First-principles data

1. Al₅Ni₂TaTi₂ (1 0 1) (space group #127), d_slab = 7.1 Å: hybrid DFT (HSE06) (remark: doubtful: it includes the strain energy of another functional's geometry) surface formation energy 2.30 J/m^2